Computed values

We ran r2SCAN on an O atom (bonded to 2 In and 1 Ga; 3.39 Å from the defect) at an O vacancy (charge +2; the missing O was bonded to 2 In and 1 Zn; nearest metals In at 2.2 Å, Zn at 2.5 Å, Ga at 2.9 Å, In at 3.4 Å and Zn at 3.5 Å) in amorphous InGaZnO4 (cooled at 3 K/ps) (remark: such values missed their lab check; a learned potential made the glass; the sign means little, as η is near 1) and found that its ¹⁷O quadrupole coupling C_Q (eQV_zz/h) is -4.04 MHz and its quadrupolar asymmetry parameter η_Q is 0.92.